Simulation summary

## Mg3Cu5 [Amm2], (010) surface plane, 17.9 Å thick film
PET-MAD-S 1.6 (machine-learned potential) results
E_surf: 1.46 J m-2

## ZnAl6 [R-3m]
PBE results
mean density of states in a window of roughly ±0.4 eV centred on EF: 0.358 states/eV per atom